First-principles data

the reaction Cl2 + SiH2(GeH3)2 → SiH2Cl(GeH3) + GeH3Cl in aqueous solution (1 molar in pure water, molecules treated as undissociated, explicit solvent omitted) was studied in ωB97M-V/SMD//B3LYP-D4 (remark: checked against only a few measurements), where its ΔrG(25 °C) equals -329.1 kJ mol⁻¹ and its reaction energy (electronic, no ZPE or thermal corrections) equals -328.7 kJ mol⁻¹. the reaction NH2OH + SiH(SiH3)2(OSiH3) → Si(ONH2)(SiH3)2(OSiH3) + H2 in aqueous solution (1 molar in pure water, molecules treated as undissociated, explicit solvent omitted) was studied in PBE0-D3(BJ)/SMD//B3LYP-D4 (remark: checked against only a few measurements), where its ΔrG(25 °C) equals -56.1 kJ mol⁻¹.